Relaxed structures from a DFT study of these cases:
- an O vacancy with 2 N in place of 2 O beside it near the interface of monoclinic HfO2(001) on amorphous SiO2
- an O vacancy near the interface of monoclinic HfO2(001) on amorphous SiO2

They can include metastable forms and reference structures, such as a clean host or a free molecule. Learned potentials proposed many of the starting structures, and made any amorphous part.

A periodic cell (Hf50N2O175Si39, charge -2), relaxed in HSE06:
266
Lattice="11.4649 0 0 0.1224 11.5557 0 0 0 26.6217" pbc="T T T"
O 10.512 1.826 0.133
O 0.525 4.075 0.071
O 2.882 8.628 0.094
O 7.948 8.82 0.115
O 3.469 11.322 0.089
O 1.161 6.732 0.188
O 6.214 4.148 0.317
O 2.801 2.298 0.509
O 9.633 5.311 0.505
O 0.599 9.31 0.505
O 7.473 0.254 0.635
Hf 5.704 11.408 0.719
O 5.451 7.026 0.788
Hf 3.544 6.779 1.005
Hf 10.015 9.008 0.998
Hf 0.805 2.226 1.247
Hf 7.797 4.476 1.286
Hf 9.142 0.775 1.44
Hf 4.771 3.19 1.396
Hf 0.15 5.586 1.599
Hf 2.43 10.093 1.566
Hf 6.839 7.978 1.706
O 1.226 0.313 1.784
O 8.352 2.674 1.834
O 3.661 4.884 1.76
O 5.895 9.731 1.902
O 10.656 7.35 2.011
O 5.501 1.439 2.346
O 10.158 10.677 2.415
O 0.943 3.775 2.547
O 7.771 6.161 2.482
O 3.318 8.363 2.572
O 8.646 8.657 2.733
O 10.855 1.736 2.75
O 6.338 4.003 2.839
O 1.736 6.272 2.784
O 3.896 10.96 2.772
O 3.587 2.848 3.226
O 10.355 5.109 3.223
O 8.175 0.547 3.304
O 1.274 9.731 3.265
O 5.919 7.58 3.509
Hf 0.25 -0.001 3.682
Hf 7.194 2.293 3.723
Hf 2.661 4.612 3.709
Hf 9.533 6.968 3.746
Hf 4.871 9.352 3.77
Hf 4.009 1.049 4.05
Hf 8.707 10.288 4.139
Hf 10.903 3.345 4.184
Hf 6.364 5.685 4.212
Hf 1.802 7.928 4.156
O 1.98 0.771 4.41
O 8.9 3.032 4.519
O 4.368 5.39 4.468
O 6.697 10.012 4.472
O 11.266 7.544 4.583
O 5.91 1.317 5.036
O 1.351 3.638 5.089
O 8.273 5.93 5.131
O 10.593 10.55 5.07
O 3.68 8.255 5.158
O 11.198 1.46 5.332
O 6.661 3.778 5.394
O 2.114 6.078 5.388
O 9.008 8.389 5.387
O 4.428 10.727 5.351
O 3.643 2.038 5.892
O 1.401 8.981 5.906
O 8.325 11.278 5.946
O 10.543 4.379 5.959
O 6.012 6.59 6.061
Hf 1.636 1.716 6.31
Hf 6.332 10.925 6.327
Hf 8.529 4.047 6.383
Hf 3.977 6.365 6.377
Hf 10.897 8.629 6.395
Hf 5.37 2.731 6.735
Hf 9.957 0.402 6.762
Hf 0.821 5.058 6.814
Hf 7.76 7.357 6.847
Hf 3.131 9.664 6.782
O 9.014 2.216 7.136
O 4.437 4.525 7.108
O 6.767 9.112 7.125
O 2.181 11.448 7.065
O 11.395 6.871 7.255
O 6.268 1.018 7.669
O 1.697 3.332 7.679
O 10.953 10.279 7.691
O 8.635 5.642 7.783
O 4.055 7.955 7.752
O 0.129 1.273 7.917
O 4.851 10.489 7.939
O 7.084 3.602 8.003
O 2.518 5.898 7.997
O 9.423 8.211 8.055
O 4.329 2.402 8.513
O 2.047 9.281 8.486
O 8.906 0.069 8.568
O 11.222 4.718 8.605
O 6.759 7.041 8.697
Hf 7.98 1.849 8.939
Hf 3.426 4.225 8.951
Hf 5.706 8.793 9.018
Hf 1.091 11.091 8.975
Hf 10.318 6.532 9.112
Hf 4.806 0.547 9.287
Hf 0.178 2.851 9.36
Hf 7.195 5.207 9.464
Hf 2.584 7.545 9.456
Hf 9.485 9.831 9.533
O 2.821 0.196 9.621
O 9.671 2.481 9.849
O 5.201 4.869 9.828
O 7.419 9.564 9.772
O 0.61 7.065 9.985
O 2.06 3.279 10.229
O 6.658 0.819 10.296
O 4.537 7.615 10.301
O 11.395 9.961 10.269
O 0.585 1.063 10.446
O 9.059 5.36 10.416
O 7.406 3.275 10.556
O 2.949 5.596 10.583
O 5.091 10.201 10.603
O 9.72 7.898 10.701
O 4.41 1.674 10.988
O 2.267 8.854 11.002
O 11.292 3.862 11.24
O 9.009 10.957 11.242
Hf 2.418 1.375 11.265
O 6.826 6.139 11.496
Hf 9.284 3.622 11.62
Hf 4.803 5.972 11.586
Hf 7.044 10.469 11.625
Hf 6.178 2.225 11.825
Hf 0.286 8.316 11.771
Hf 1.57 4.645 11.957
Hf 3.644 9.639 12.196
O 5.056 3.904 12.419
Hf 8.527 7.099 12.39
O 7.521 8.774 12.403
O 1.575 6.758 12.451
N 2.779 11.45 12.566
O 2.557 2.947 12.748
O 10.474 9.38 12.816
Hf 10.257 11.252 12.876
O 7.299 0.756 12.974
O 4.051 7.675 12.986
O 9.66 1.851 13.053
O 7.54 3.19 13.088
O 10.602 6.925 13.113
O 5.45 10.666 13.081
O 9.398 4.867 13.162
O 3.371 5.334 13.254
Si 3.973 3.279 13.479
Si 1.391 11.057 13.484
O 4.797 1.734 13.582
Si 2.759 6.832 13.56
N 1.757 9.324 13.577
O 0.566 4.69 13.658
Si 8.206 1.902 13.787
Si 10.685 5.499 13.929
Si 5.009 0.205 14.229
O 8.11 6.955 14.367
O 9.95 11.05 14.824
O 3.857 3.547 15.035
O 2.175 7.194 15.034
O 1.38 0.132 15.054
Si 1.498 8.702 15.133
O 3.971 11.066 15.074
O 6.092 0.402 15.406
O 8.097 1.935 15.408
O 10.526 5.387 15.548
O 11.399 8.806 15.559
Si 8.116 7.528 15.847
O 8.82 8.976 15.945
Si 10.175 9.839 15.866
Si 2.662 11.066 15.988
Si 6.8 1.514 16.309
O 2.295 9.525 16.312
O 6.619 7.714 16.43
Si 4.468 3.627 16.501
O 5.873 2.822 16.585
O 4.625 5.198 16.813
O 8.804 6.572 16.991
Si 10.184 5.76 17.066
O 2.865 0.332 17.324
O 10.432 10.454 17.358
O 3.351 2.974 17.46
O 4.411 7.775 17.642
O 7.111 0.826 17.741
O 11.383 6.679 17.676
Si 5.944 8.327 17.741
O 6.233 9.912 17.785
Si 4.023 6.219 17.911
O 2.443 6.027 18.045
Si 2.875 1.652 18.232
O 10.053 4.529 18.162
Si 7.009 11.045 18.649
O 1.378 1.849 18.771
Si 1.065 6.404 18.773
Si 10.099 10.602 18.915
O 6.484 7.76 19.181
O 8.487 10.608 19.162
O 4.756 5.77 19.286
O 3.941 1.458 19.413
O 10.672 0.403 19.456
Si 10.651 4.355 19.68
O 0.575 5.187 19.724
O 1.311 7.706 19.676
O 10.758 9.403 19.8
Si 0.297 1.492 19.91
O 6.013 11.297 19.91
Si 5.975 6.497 20.042
O 10.926 2.842 20.151
O 7.21 5.494 20.264
O 1.803 10.134 20.438
Si 0.693 8.944 20.47
Si 4.789 0.73 20.558
O 9.656 4.926 20.821
O 1.133 0.985 21.226
O 5.697 1.821 21.318
O 3.659 0.009 21.508
Si 8.199 5.054 21.462
O 5.372 6.883 21.506
Si 2.182 11.239 21.571
O 5.126 4.252 21.983
O 0.478 8.536 22.03
O 7.64 3.625 22.05
Si 6.139 3.025 22.275
Si 4.976 5.75 22.589
O 8.212 6.224 22.604
O 1.737 10.595 23.011
O 3.5 5.878 23.166
Si 0.743 9.342 23.407
O 5.987 2.412 23.777
O 5.981 5.863 23.848
Si 7.382 6.628 23.953
O 10.79 9.835 23.972
O 7.108 8.184 24.249
O 10.124 0.704 24.362
O 11.218 2.98 24.442
O 1.729 4.609 24.39
O 8.29 10.402 24.512
O 3.512 1.428 24.585
Si 3.22 5.157 24.601
O 1.341 8.409 24.583
O 10.749 5.509 24.758
Si 9.81 10.766 24.831
Si 4.806 2.408 24.867
O 4.183 3.886 24.902
Si 0.337 4.345 25.088
Si 11.096 1.607 25.237
O 8.187 6.033 25.221
Si 7.279 9.411 25.316
O 1.136 1.069 25.679
O 5.955 10.201 25.733
O 3.441 6.174 25.769
Si 9.701 6.222 25.759
Si 2.773 1.091 25.99
O 10.148 7.728 26.003
Si 1.385 8.213 26.19
O 5.239 1.83 26.334
O 9.979 10.757 26.441
